[DFT (PBE)] Ni2Pd3PtSi3 (Amm2, #38): volume = 13.5 Å3/atom
[MACE-MPA-0 (machine-learned potential)] BiNi2Y2Sb (R3m, #160): volume = 22.3 Å3/atom
[r2SCAN meta-GGA] W3TaGe4Si4 (Cm, #8): volume = 14.5 Å3/atom
[SevenNet-l3i5 (machine-learned potential)] InAlN2 (P-4m2, #115): volume = 13.1 Å3/atom